First-principles data

The etch step Cl2(g) → Cl (held as an anion, near the surface but with no covalent bond to it) + Cl (on the site's own Si and its neighbour Ge), with the surface's Si-Ge (the named bond) parted (the first reaction of Cl2 near the Si-Ge dimer bond of (*Ge)(*GeCl)(*Si)SiCl) on Si0.5Ge0.5(100)-(2×1), with one Cl on each dimer atom (1.22 nm² cell) was studied in RPBE//r²SCAN+rVV10 (remark: r2SCAN+rVV10 missed its lab check on barriers; another bond may react more easily; one random arrangement of the alloy), where its activation barrier (from the adsorbed state) equals 0.99 eV, its transition-state energy (relative to the separated reactants) equals 1.11 eV, its reverse barrier equals 0.41 eV and its overall barrier (largest rise from any state to a later one) equals 1.11 eV.
Within r²SCAN+rVV10, the reaction Ru(PhEt)(Et-chd·H)* + H2 → RuH(PhEt)* + Et-chd·H2 on methylated amorphous SiO2 (a model of SiOCH), with 2.8 Si-CH3 and 1.4 OH per nm², carrying the product of O-H* + Ru(PhEt)(Et-chd) → O-Ru(PhEt)(Et-chd·H)* (1.45 nm² cell) (remark: not checked against measurements; a higher saddle may lie on the way; a lower path may exist; an unconfirmed saddle; its electronic state is in doubt; one patch of a glass that a learned potential made; the slab may have a lower form) is found to have an activation barrier (from the adsorbed state) of 1.27 eV and a transition-state energy (relative to the separated reactants) of 1.22 eV.
The reaction C5H7O2* + H* → Hacac at a full inhibitor layer of acetylacetone (enol) (bound by Hacac + OH* → C5H7O2* + H2O; 3.3 per nm²) on a-HfO2 slab with 6.7 surface OH per nm² (cell footprint 1.19 nm²) was studied in rev-vdW-DF2//r²SCAN+rVV10 (remark: r2SCAN+rVV10 missed its lab check on layers' densities and losses; one patch of a glass that a learned potential made), where its activation barrier equals 1.36 eV, its reaction energy (to the adsorbed products) equals 0.89 eV, its reaction energy (to the separated products) equals 2.26 eV and its desorption energy of the gaseous product equals 1.37 eV.
Within ωB97M-V//r²SCAN+rVV10 with a CCSD(T) cluster correction, the etch step (*Si)SiHF2 → *SiF + SiHF(g) (SiHF leaving) on Si(111) whose top-layer Si atoms each carry one H (simulation cell with a 1.15 nm² cross-section parallel to the surface) (remark: r2SCAN+rVV10 missed its lab check on barriers; the products lie above the transition state; the saddle covers only part of the step; the saddle may be that of another motion) is found to have an activation barrier of 2.44 eV and an overall barrier (largest rise from any state to a later one, desorption included) of 2.75 eV.
Within r²SCAN+rVV10, the reaction SiHCl3(g) → SiHCl2* + Cl* (dissociative adsorption; SiHCl2 goes to the C atom and Cl to the Si atom) at an atom of a step's edge and a top atom bonded to it (bare Si and bare C) on otherwise H-covered 4H-SiC(000-1) with bilayer steps (2.62 nm² cell) (remark: this method missed its lab check on barriers) is found to have an activation barrier (from the adsorbed state) of 0.01 eV, a transition-state energy (relative to the separated reactants) of -0.46 eV, a reverse barrier of 2.92 eV and an overall barrier (largest rise from any state to a later one) of 0.01 eV.
Within RPBE//r²SCAN+rVV10, the etch step *AlF + *NH + HF(g) + HF(g) → *AlF-F + *NH-H + HF(g) (HF splitting its H-F bond over AlF and NH, with a second HF as the proton's relay) on AlN(10-10) with each surface Al terminated by one F and each surface N by one H (computational cell spanning 0.93 nm² in the surface plane) (remark: not checked against measurements) is found to have an activation barrier (from the adsorbed state) of 2.39 eV, a transition-state energy (relative to the separated reactants) of 2.12 eV and a reverse barrier (from the adsorbed products) of 0.44 eV.
The reaction SiMe3(NMe2) → SiMe3* + NMe2* (dissociative adsorption) on bare Cu(110) facet (cell cross-section 1.08 nm² parallel to the surface) was studied in r²SCAN+rVV10 (remark: this method missed its lab check on barriers; a lower path may exist), where its activation barrier (from the adsorbed state) equals 1.49 eV, its transition-state energy (relative to the separated reactants) equals 0.19 eV, its reverse barrier equals 1.32 eV and its overall barrier (largest rise from any state to a later one) equals 1.49 eV.
Within RPBE//r²SCAN+rVV10, the reaction MeSH → CH3S* + H* (by C-H scission; MeSH = methanethiol) on bare W(110) (1.13 nm² cell) (remark: r2SCAN+rVV10 missed its lab check on barriers) is found to have an activation barrier (from the adsorbed state) of 0.91 eV and a transition-state energy (relative to the separated reactants) of 0.02 eV.
The reaction Ge-H* + ZnEt2 → Ge-ZnEt* + C2H6 (ligand exchange on a hydrogen-ended surface) on Ge(100)-(2×1):H, one H per surface dimer atom (cell cross-section 1.28 nm² parallel to the surface) was studied in ωB97M-V//r²SCAN+rVV10 with a CCSD(T) cluster correction (remark: not checked against measurements), where its activation barrier (from the adsorbed state) equals 1.37 eV, its transition-state energy (relative to the separated reactants) equals 0.74 eV, its reverse barrier (from the adsorbed products) equals 2.29 eV and its overall barrier (largest rise from any state to a later one, desorption included) equals 1.37 eV.
The ligand transfer F* + BCl3 → Cl* + BFCl2, which hands Cl to a top Zr atom (originally bonded to 5 F and 3 O) on fluorinated monoclinic ZrO2(-111), with 18.0 F per nm² (1.33 nm² cell) was studied in RPBE//r²SCAN+rVV10 (remark: r2SCAN+rVV10 missed its lab check on barriers; a higher saddle may lie on the way; the starting site has a lower form; the surface is metastable, as it has a lower form; this method's largest rise lies between other states), where its activation barrier (from the adsorbed state) equals 1.08 eV, its transition-state energy (relative to the separated reactants) equals 1.43 eV and its reverse barrier (from an intermediate) equals -0.02 eV.
The etch step (*N)2(*NH)SiF + HF(g) → (*N)2SiF2···*NH2 (HF adding across the Si-N back bond (to *NH)) on β-Si3N4(0001) with 6.0 F and 6.0 NH per nm² (1.50 nm² cell) was studied in r²SCAN+rVV10 (remark: this method missed its lab check on barriers), where its activation barrier (from the adsorbed state) equals 1.10 eV, its transition-state energy (relative to the separated reactants) equals 0.85 eV and its reverse barrier equals 0.72 eV.
Within r²SCAN on r²SCAN+rVV10 geometries, the reaction Si-H + NH3 → Si-NH2 + H2 of one molecule with one Si-H bond in hydrogenated amorphous silicon carbide (SiC:H) with 42% H (modelled as Si40C44H60) (at the bond with the lowest transition state found) (remark: barely checked against measurements; the glass is a bond-switching model; probably about 0.2 eV too low, to judge by coupled cluster on molecules) is found to have an activation barrier (from the molecule's lowest state beside the bond) of 1.42 eV.
Within optB88-vdW//r²SCAN+rVV10, the reaction O-H* + Mo(PhEt)2 → O-Mo(PhEt)(PhEt·H)* (Mo(PhEt)2 = bis(ethylbenzene)molybdenum) at a full inhibitor layer of ethanol (bound by EtOH + OH* → C2H5O* + H2O; 5.4 per nm²) on a-Al2O3 slab with 7.2 surface OH per nm² (cell footprint 1.11 nm²) (remark: not checked against measurements; a spectator ligand has slipped on or left its metal; crowded by its periodic images; from a constrained structure, not a true saddle; one patch of a glass that a learned potential made; the slab has a lower form) is found to have an activation barrier (from the adsorbed state) of 3.38 eV.
The ligand transfer F* + SiCl4 → Cl* + SiFCl3, which hands Cl to a top In atom (originally bonded to 3 O and 3 F) on fluorinated bixbyite In2O3(111), with 3.4 F per nm² (1.78 nm² cell) was studied in ωB97M-V//r²SCAN+rVV10 (remark: r2SCAN+rVV10 missed its lab check on barriers), where its activation barrier (from the adsorbed state) equals 0.76 eV, its transition-state energy (relative to the separated reactants) equals 0.23 eV, its reverse barrier (from the adsorbed products) equals 1.77 eV and its overall barrier (largest rise from any state to a later one, desorption included) equals 0.76 eV.
The reaction [C6H6N]* + Ru(cymene)(chd) → [C6H6N]Ru(cymene)* + chd (Ru(cymene)(chd) = (1,3-cyclohexadiene)(p-cymene)ruthenium) at a full inhibitor layer of aniline (bound by aniline → C6H6N* + ½ H2; 1.9 per nm²), less one molecule per cell, on bare Ru(0001) (1.57 nm² cell) was studied in optB88-vdW//r²SCAN+rVV10 (remark: not checked against measurements; crowded by its periodic images; from a constrained structure, not a true saddle), where its activation barrier (from the adsorbed state) equals 1.34 eV.
Within rev-vdW-DF2 on r²SCAN+rVV10 geometries, the reaction Si-F + NH3 → Si-NH2 + HF of one molecule with one Si-F bond in fluorosilicate glass (SiOF) with 7% F (modelled as Si36F8O68) (at the bond with the lowest transition state found) (remark: barely checked against measurements; the glass is a bond-switching model; probably about 0.2 eV too low, to judge by coupled cluster on molecules) is found to have an activation barrier (from the molecule's lowest state beside the bond) of 0.53 eV.